First-principles data

Lu on AlN(000-1) was studied in r²SCAN with HSE06 band edges (remark: this method failed its lab check), where its φBn equals 1.60 eV and its φBp equals 4.01 eV.

amorphous SiO2/largely crystalline HfO2 with an oxide layer whose cations are 50% Ce and 50% Nb was studied in r²SCAN with HSE06's opening (remark: a learned potential made the glass), where its calculated bandgap (slab calculation) equals 2.794 eV.

the Mg (0001)/SrTiO3 (100) interface was studied in r²SCAN+rVV10 with HSE06 band edges (remark: this method failed a lab check: a barrier's change between two metals on one substrate), where its φBn equals 0.05 eV and its φBp equals 3.28 eV.

F-43m ErAuSn(110) on P-4m2 AlGaAs2(112) [zincblende (110)] was studied in r²SCAN+rVV10, where its work of separation per unit area equals 1.48 J/m2, its shortest interatomic distance across the interface equals 2.57 Å and its interface dipole Δ equals -0.48 eV.

Ga7Te10 (01-12) grown on cubic CdSe (110) was studied in r²SCAN+rVV10, where its work of separation per unit area equals 0.42 J/m2, its shortest interatomic distance across the interface equals 2.44 Å and its interface dipole Δ equals 0.24 eV.

Within r²SCAN+rVV10, Fm-3m La(100) on P-3m1 Pr2O2Se(01-11) (remark: this method failed a lab check: work of separation) is found to have a work of separation per unit area of 1.15 J/m2.

ScPd2Ga on GaN (0001) was studied in r²SCAN with HSE06 band edges (remark: this method failed its lab check), where its φBn equals 0.48 eV and its φBp equals 2.67 eV.

CuSe2 on InAlAs2 (001) was studied in r²SCAN with HSE06 band edges (remark: this method failed its lab check), where its φBn equals 0.67 eV and its φBp equals 0.69 eV.

Within r2SCAN, the a-HfO2–crystalline Ti3VN4 interface (remark: a learned potential made the glass) is found to have a vacuum WF of the gate electrode with the dielectric removed of 2.841 eV and a work of separation with slabs frozen at the interface geometry of 1.753 J/m2.

TiNi3 on ZnO (0001) was studied in r2SCAN, where its specific interface energy γi equals -0.16 J/m2.

Within r²SCAN+rVV10 with HSE06 band edges, the ThGe (100)/ZnSnSb2 (100) interface (remark: this method failed a lab check: a barrier's change between two metals on one substrate) is found to have a φBn of 0.21 eV and a φBp of 0.15 eV.

Within r²SCAN with HSE06 band edges, the a-HfSiO4–SnTi interface (remark: a learned potential made the glass; doubtful) is found to have a φBp of 4.639 eV.

Ni3S2 (01-12) grown on RbIO3 (11-20) was studied in r²SCAN+rVV10 (remark: this method failed a lab check: work of separation), where its work of separation per unit area equals 0.49 J/m2.

Within r²SCAN+rVV10, TiSi2 (010) [Cmcm] grown on Sr4As2O (001) (remark: this method failed a lab check: work of separation) is found to have a work of separation per unit area of 1.28 J/m2.

the ZnS1−xTex (x = 0.9375)/CdS1−xTex (x = 0.3125) heterojunction on a (001) ZnTe substrate was studied in HSE06 + spin-orbit coupling, where its conduction band step from ZnS0.0625Te0.9375 to CdS0.6875Te0.3125 equals -1.092 eV, its valence band step from CdS0.6875Te0.3125 to ZnS0.0625Te0.9375 equals 0.508 eV, its calculated bandgap of ZnS0.0625Te0.9375 equals 1.888 eV and its calculated bandgap of CdS0.6875Te0.3125 equals 1.304 eV.

Within r²SCAN+rVV10 with HSE06 band edges, a BaGeF6 (11-20)/AlSb (100) stack is found to have a valence band step from AlSb to BaGeF6 of -7.16 eV and a conduction band step from AlSb to BaGeF6 of -0.16 eV.